{"formula": "Rb3Pa2H2O5", "sg": "I4/mmm", "xc": "DFT (r2SCAN)", "interband ε_2 at 0.5 eV": 0.00, "interband ε_2 at 0.75 eV": 0.05, "interband ε_2 at 1 eV": 0.09, "interband ε_2 at 1.25 eV": 0.09, "interband ε_2 at 1.5 eV": 0.05, "interband ε_2 at 2 eV": 0.02}
{"formula": "BiPd3As", "sg": "Immm", "xc": "DFT (r2SCAN)", "400–700 nm absorption cross section per volume of a sphere in water in the small-particle limit [μm²/μm³]": 18, "700–1350 nm absorption cross section per volume of a sphere in water in the small-particle limit [μm²/μm³]": 4.5}
{"formula": "Pt4CrSr2Ge3", "sg": "P-4m2", "xc": "DFT (r2SCAN)", "mean Bader charge on strontium atoms [e]": 1.42, "mean Bader charge on chromium atoms [e]": 0.83, "mean Bader charge on platinum atoms [e]": -1.11, "mean Bader charge on germanium atoms [e]": 0.26}
{"formula": "Al3VTi6", "sg": "P2_1/m", "xc": "DFT (r2SCAN)", "E_form [eV/atom]": -0.29}